We ran HSE06 + spin-orbit coupling on hole carriers in HgAs2O6 [P-31m] and found that its thermopower at 600 K for a doping level of 1e+18 cm⁻³ is 795 uV/K, its thermopower at 600 K for a doping level of 1e+19 cm⁻³ is 596 uV/K, its thermopower at 600 K for a doping level of 1e+20 cm⁻³ is 398 uV/K and its thermopower at 600 K for a doping level of 1e+21 cm⁻³ is 200 uV/K. We ran HSE06 + spin-orbit coupling on hole carriers in Ag2SnSe2S [Cmc2_1] and found that its thermopower at 600 K for a doping level of 1e+18 cm⁻³ is 683 uV/K, its thermopower at 600 K for a doping level of 1e+19 cm⁻³ is 487 uV/K, its thermopower at 600 K for a doping level of 1e+20 cm⁻³ is 292 uV/K and its thermopower at 600 K for a doping level of 1e+21 cm⁻³ is 118 uV/K. When electrons in Cu4In3AlSe8 [P1] is calculated with HSE06 + spin-orbit coupling, the thermopower at 600 K for a doping level of 1e+18 cm⁻³ is -306 uV/K, the thermopower at 600 K for a doping level of 1e+19 cm⁻³ is -134 uV/K and the thermopower at 600 K for a doping level of 1e+20 cm⁻³ is -44 uV/K. We ran r²SCAN + spin-orbit coupling on hole carriers in Sr2Ti3O8 [C2/m] and found that its thermopower at 600 K for a doping level of 1e+18 cm⁻³ is 783 uV/K, its thermopower at 600 K for a doping level of 1e+19 cm⁻³ is 585 uV/K, its thermopower at 600 K for a doping level of 1e+20 cm⁻³ is 387 uV/K and its thermopower at 600 K for a doping level of 1e+21 cm⁻³ is 198 uV/K. When CB electrons in Ag2BeSnTe4 [I-42m] is calculated with r²SCAN + spin-orbit coupling (remark: The undoped crystal's own electrons and holes change the coefficient by 10 μV/K or more up to 10²⁰ per cm³ at 300 K, up to 10²⁰ at 600 K and up to 10²⁰ at 900 K, and the second set's often at heavier doping and lower temperature too. Those values hang on the overlap, and on giving electrons and holes the same relaxation time. r2SCAN can close a real gap), the thermopower at 600 K for a doping level of 1e+18 cm⁻³ is -10 uV/K, the thermopower at 600 K for a doping level of 1e+19 cm⁻³ is -14 uV/K, the thermopower at 600 K for a doping level of 1e+20 cm⁻³ is -50 uV/K and the thermopower at 600 K for a doping level of 1e+21 cm⁻³ is -59 uV/K. We ran r²SCAN + spin-orbit coupling on hole carriers in MgHg2Se3 [Imm2] (remark: The undoped crystal's own electrons and holes change the coefficient by 10 μV/K or more up to 10¹⁸ per cm³ at 600 K and up to 10¹⁹ at 900 K, and the second set's often at heavier doping and lower temperature too. Those values, of which some even have their sign reversed, hang on the gap, and on giving electrons and holes the same relaxation time. r2SCAN usually makes a gap too narrow. HSE06 gives these bands a gap of 0.88 eV) and found that its thermopower at 600 K for a doping level of 1e+18 cm⁻³ is 457 uV/K, its thermopower at 600 K for a doping level of 1e+19 cm⁻³ is 420 uV/K, its thermopower at 600 K for a doping level of 1e+20 cm⁻³ is 239 uV/K and its thermopower at 600 K for a doping level of 1e+21 cm⁻³ is 102 uV/K. When electrons in Sc2SiO5 [I41/amd] is calculated with r²SCAN + spin-orbit coupling, the thermopower at 600 K for a doping level of 1e+18 cm⁻³ is -556 uV/K, the thermopower at 600 K for a doping level of 1e+19 cm⁻³ is -359 uV/K, the thermopower at 600 K for a doping level of 1e+20 cm⁻³ is -174 uV/K and the thermopower at 600 K for a doping level of 1e+21 cm⁻³ is -51 uV/K. We ran HSE06 + spin-orbit coupling on hole carriers in BaLa2O4 [Cmcm] and found that its thermopower at 600 K for a doping level of 1e+18 cm⁻³ is 789 uV/K, its thermopower at 600 K for a doping level of 1e+19 cm⁻³ is 590 uV/K, its thermopower at 600 K for a doping level of 1e+20 cm⁻³ is 392 uV/K and its thermopower at 600 K for a doping level of 1e+21 cm⁻³ is 194 uV/K.